- bare 4H-SiC(11-20), surface Si atom (bonded to 3 C, and to C and Zn of the adsorbate; level with the adsorbate-free surface's top heavy atom) beside reacted ZnEt2 (split into C2H5Zn (on C and Si) and C2H5 (on Si)), coverage 0.93 per nm²: HSE06 ΔSCF on r2SCAN+rVV10 geometries (remark: its lab check passed, but had no case like this; other products may be lower) Si 2p3/2 core-level binding energy (CLBE, from the surface's pre-adsorption vacuum level, aligned to one measured peak) 105.33 eV, Si 2p3/2 CLS relative to the substrate component -0.23 eV